We ran r²SCAN on Zn on Ga's site next to interstitial F in wurtzite GaN (P63mc) (in its lowest form at each charge) (remark: the pair may not be bound; not checked against measurements) and found that its charge-state transition level (−/2−) referenced to the VBM is 0.94 eV, its d(E<sub>T</sub> − E<sub>V</sub>)/dp, -1/-2 level is -5 meV/GPa and its pressure coefficient of the (-1/-2) transition level relative to the conduction band, as depth below the CBM is 41 meV/GPa.
We ran DD-r2SCAN on a pair made of a vacant O site and a vacant O site in HfZrO<sub>4</sub> (Pc, #7) (on the O site with 2 Hf + 1 Zr neighbours at a mean 2.11 Å and the O site with 2 Hf + 2 Zr neighbours at a mean 2.19 Å, net spin 1 μB at charge -1 and 0 μB at charge -2, in a metastable form at charge -1) (remark: one charge is never the lowest (negative U)) and found that its charge-state transition level (−/2−) referenced to the VBM is 5.31 eV and its charge-state transition level (−/2−) under the CBM is 1.02 eV.
We ran HSE on a pair made of Hf incorporated on the La sublattice and the O self-interstitial in hexagonal La<sub>2</sub>O<sub>3</sub> (P-3m1, #164) (in its lowest form at each charge) (remark: not checked against measurements) and found that its charge-state transition level (2+/+) referenced to the VBM is 0.52 eV, its d(E<sub>T</sub> − E<sub>V</sub>)/dp, +2/+1 level is -24 meV/GPa and its pressure coefficient of the (+2/+1) transition level relative to the conduction band, as depth below the CBM is 29 meV/GPa.
When Ag interstitial in a-Si<sub>3</sub>N<sub>4</sub> (mean over cells' lowest sites) is calculated with HSE06 on r2SCAN geometries (remark: not checked against measurements; a learned potential made the glass; the guest binds to a flaw of the glass in some cells; a charge between them is left out, as it didn't stay on the guest), the charge-state transition level (+/−) referenced to the VBM is 2.55 eV.
When F on Se's site in free-standing monolayer SnSe (puckered) is calculated with HSE (remark: such values missed their lab check), the charge-state transition level (+/−) referenced to the VBM is 1.11 eV, the charge-state transition level (+/−) under the CBM is 0.49 eV and the CTL (+1/-1) w.r.t. vacuum is -3.66 eV.
When Si incorporated on the Zn sublattice in zinc-blende ZnS is calculated with G0W0@r2SCAN + r2SCAN relaxation energies (remark: the host's gap may be too narrow; not converged with the cell's size; not checked against measurements), the charge-state transition level (2+/0) referenced to the VBM is 2.58 eV.
We ran HSE on a pair made of Al incorporated on the Zn sublattice and N incorporated on the O sublattice in ZnO (in its lowest form at each charge) (remark: the pair may not be bound; not checked against measurements) and found that its charge-state transition level (+/0) referenced to the VBM is 0.65 eV, its d(E<sub>T</sub> − E<sub>V</sub>)/dp, +1/0 level is -18 meV/GPa and its pressure coefficient of the (+1/0) transition level relative to the conduction band, as depth below the CBM is 34 meV/GPa.
When Si on C's site next to interstitial F in 4H-SiC (P63mc) (in its lowest form at each charge) is calculated with DD-r2SCAN (remark: its two charges lie on unlike sites or axes; not checked against measurements), the charge-state transition level (+/−) referenced to the VBM is 1.68 eV, the d(E<sub>T</sub> − E<sub>V</sub>)/dp, +1/-1 level is 5 meV/GPa and the pressure coefficient of the (+1/-1) transition level relative to the conduction band, as depth below the CBM is -2 meV/GPa.
We ran DD-RSH-CAM on interstitial P in Ga7AlAs8 (F-43m) (an ordered alloy) (remark: a lower state may be missing; spin-orbit coupling matters here, and is left out; a charge may not be stable; this method missed its lab check) and found that its charge-state transition level (+/0) referenced to the VBM is 0.83 eV, its charge-state transition level (+/0) under the CBM is 0.88 eV, its charge-state transition level (0/−) referenced to the VBM is 0.88 eV and its charge-state transition level (0/−) under the CBM is 0.83 eV.
We ran HSE on Li incorporated on the Cd sublattice in cubic Mg<sub>3</sub>CdTe<sub>4</sub> (P-43m, #215) (an ordered alloy) (remark: spin-orbit coupling matters here, and is left out; a lower state may be missing; the host's gap may be too narrow; not checked against measurements) and found that its charge-state transition level (+/−) referenced to the VBM is 0.27 eV and its charge-state transition level (+/−) under the CBM is 2.48 eV.
When N on O's site next to Zn on Ga's site in InGaZnO4 (P2/m) (with its cations ordered, on the O site with 2 Ga + 2 Zn neighbours at a mean 1.99 Å, net spin 2 μB at charge 0 and 1 μB at charge -1, in a metastable form at charge -1) is calculated with DD-r2SCAN (remark: one charge is never the lowest (negative U); the pair isn't bound at some charges), the charge-state transition level (0/−) referenced to the VBM is 1.85 eV and the charge-state transition level (0/−) under the CBM is 2.23 eV.
We ran DD-r2SCAN on Mg on C's site next to S on C's site in C (Fd-3m) (in its lowest form at each charge) and found that its charge-state transition level (+/0) referenced to the VBM is 1.20 eV, its d(E<sub>T</sub> − E<sub>V</sub>)/dp, +1/0 level is 5 meV/GPa and its pressure coefficient of the (+1/0) transition level relative to the conduction band, as depth below the CBM is 1 meV/GPa.